When Mg2SrO3 (space group Pmmn, orthorhombic) is calculated with r²SCAN, the density is 4.25 g/cm³, the energy above competing phases is 99 meV/atom and the cohesive energy is 5.16 eV/atom.
We ran r²SCAN+rVV10 on Au4YP2F (space group Pmmn, orthorhombic) and found that its density is 10.57 g/cm³, its energy above competing phases is 294 meV/atom, its cohesive energy is 4.26 eV/atom and its states at Fermi level is 0.30 per eV per atom.
When Sr2ZnSiS5 (space group P21/c) is calculated with r²SCAN+rVV10, the density is 3.36 g/cm³, the energy above competing phases is 26 meV/atom and the cohesive energy is 4.48 eV/atom.
When CoNdSi (space group I4_1md, tetragonal) is calculated with r²SCAN, the density is 6.50 g/cm³, the energy above competing phases is 139 meV/atom and the states at Fermi level is 0.50 per eV per atom.